Simulation summary

With HSE, we obtain for FePt3Ga (space group C2/c, #15) a net magnetization of 0.84 Bohr magnetons per atom.
Calculations on a 2D sheet of Ti2Sn3S4Se6 (space group Cm, #8) (1L nanosheet) with r²SCAN-L (remark: doubtful: it includes the strain energy of another functional's geometry) yield an E_form of -0.75 eV atom⁻¹.
With HSE, we obtain for a ZrBi(101) slab (space group P4/nmm, #129) (13.4 Å thick layer) (remark: doubtful: it includes the strain energy of another functional's geometry) a specific surface energy of 1.07 J/m².
Calculations on Sc6AlN7 (space group I4/mmm, #139) with MACE-MPA-0 (machine-learned potential) yield an elastic stiffness c44 of 170.4 GPa and a Hill-averaged Poisson ratio of 0.190.